First-principles data

free-standing Hf₀.₅Zr₀.₅O₂ slab (parent phase: monoclinic P21/c, orientation: (001), cation layers: 6), Hf/Zr alternating planes, 2×1 cell, bare surfaces, 1 Sr_Hf and 1 V_O per 53 Å² cell, dopants in the surface cation layer of the face whose vacuum level was lower before doping; one-shot HSE06 on r²SCAN+rVV10 orbitals and geometries (remark: the same calculation in r2SCAN+rVV10 missed its lab check; includes a lasting rearrangement of the host); segregation energy from the film's middle (negative if favorable) -2.473 eV per Sr